When CaLa2Al9 (R-3m) is calculated with r2SCAN, the wavelength (dip in reflectance) is 480 nm and the reflectance (dip in reflectance) is 64 %.
We ran r2SCAN on orthorhombic GaIrNb₁₄ (Cmmm, orthorhombic) and found that its states at the Fermi level is 0.81 per eV per atom.
When monoclinic PbSr₅O₆ (C2/m, monoclinic) is calculated with r2SCAN+SOC, the valence spin splitting is 0.00 meV, the valence spin splitting coefficient α is 0.00 eV Å, the conduction spin splitting is 0.00 meV and the conduction spin splitting coefficient α is 0.00 eV Å.
When LaHfPd2 (R-3m) is calculated with r2SCAN, the electrons per atom (filled shells, La 5d) is 2.1, the band centre from the Fermi level (filled shells, La 5d) is -2.00 eV, the electrons per atom (filled shells, La 4f) is 0.1, the band centre from the Fermi level (filled shells, La 4f) is -1.88 eV, the electrons per atom (filled shells, Hf 5d) is 2.7 and the band centre from the Fermi level (filled shells, Hf 5d) is -2.26 eV.
When tetragonal ZnFeHf₂ (P4/mmm, tetragonal) is calculated with r2SCAN, the mean Bader charge (Hf) is 1.22 e, the mean Bader charge (Fe) is -1.33 e and the mean Bader charge (Zn) is -1.11 e.
We ran r2SCAN+rVV10 on C10H8IN3NiO (C2/m) and found that its electrons per atom (filled shells, Ni 3d) is 8.5, its band centre from the valence band top (filled shells, Ni 3d) is -1.35 eV, its electrons per atom (filled shells, C 2p) is 2.6, its band centre from the valence band top (filled shells, C 2p) is -5.61 eV, its electrons per atom (filled shells, O 2p) is 3.9 and its band centre from the valence band top (filled shells, O 2p) is -6.52 eV.
We ran r2SCAN on orthorhombic AuSc₃Si₃ (Pnma, orthorhombic) and found that its plasma frequency is 1.64 eV, its rms Fermi velocity is 2.58 ×10⁵ m/s, its resistivity times mean free path is 49.7 ×10⁻¹⁶ Ω m², its lowest plasma frequency is 1.63 eV, its highest plasma frequency is 1.65 eV and its resistivity times mean free path along best axis is 46.8 ×10⁻¹⁶ Ω m².
We ran r2SCAN on monoclinic CaNbP₂O₈ (C2/m, monoclinic) and found that its Neel temperature is 5.7 K, its mean field temperature is 35 K, its Curie Weiss temperature is -33 K, its magnon bandwidth is 18 meV and its fastest magnon speed is 14 km/s.
When tetragonal ZnPd₄Y₂Ge₃ (P-4m2, tetragonal) is calculated with r2SCAN, the states at the Fermi level is 0.46 per eV per atom.
We ran r2SCAN on cubic AlTi₇ (Fm-3m, cubic) and found that its formation energy is -0.06 eV/atom.
We ran r2SCAN+U on Sr3MnHf2O9 (P-3m1) and found that its field gradient Vzz (Mn) is 0.156 ×10²¹ V/m², its field gradient's asymmetry (Mn) is 0.12, its quadrupole coupling size (Mn) is 1.24 MHz, its highest NQR line (Mn) is 0.372 MHz, its field gradient Vzz (Hf) is -1.69 ×10²¹ V/m² and its field gradient's asymmetry (Hf) is 0.00.
We ran r2SCAN on monoclinic TiPdSr₂O₆ (P2₁/c, monoclinic) and found that its electron density of states mass is 2.7 m_e, its effective density of conduction states at 300 K is 1.1e+20 per cm³, its distance to the next conduction band is 0.00 eV, its hole mass is 3.7 m_e, its hole density of states mass is 11 m_e and its effective density of valence states at 300 K is 9e+20 per cm³.
We ran r2SCAN+rVV10 on trigonal LiKSbBr₆ (P312, trigonal) and found that its energy above hull is 48 meV/atom, its cohesive energy is 2.68 eV/atom, its density is 3.66 g/cm³ and its formation energy with spin-orbit coupling is -1.099 eV/atom.
We ran r2SCAN on RbLiRuO4 (P63) and found that its volume is 17.6 Å³/atom.
We ran r2SCAN on tetragonal SnIn₈ (I4/mmm, tetragonal) and found that its permittivity at 633 nm (ε1) is -40 and its permittivity at 633 nm (ε2) is 18.
We ran r2SCAN on Ba2CuAu3Ge4 (P-4m2) and found that its bulk modulus is 74 GPa.